Simulation summary

| Compound | System | Method | Remark | Energy difference ΔE relative to the bulk tetragonal rutile (P42/mnm) phase [meV per cation] |
|---|---|---|---|---|
| unsupported (100) slab of rutile TiO2 (space group P42/mnm) containing 6 cation layers | no adsorbates | PBEsol on r2SCAN+rVV10 geometries | not checked against measurements; these methods wrongly put other TiO2 phases below rutile | 228.8 |